Calculated properties

Calculations on a Fe atom (in C5H5FeO3; bonded to 3 C, and to 2 O of the surface) of the adsorbed product of the step O-Fe(C5H5)* + O3 → O-Fe(C5H5O3)* (earlier: FeCp2 binds at O-H and loses Cp as CpH) on α-cristobalite SiO2 (101) with silanol number αOH = 4.9 nm⁻² (single silanols) (adsorption density 0.61 nm⁻²) with r²SCAN ΔSCF on r²SCAN+rVV10 geometries (remark: its lab check passed, but had no case like this; its calibration, in a metal, may not carry over; the product may have lower forms; less sure, as electrons probably drifted into a level that the hole pulls down; about the mean of a spin-split line; less sure for a transition metal in a compound) yield a Fe 2p3/2 BE (vs. E_vac of the adsorbate-free surface, one-point calibration to experiment) of 714.25 eV.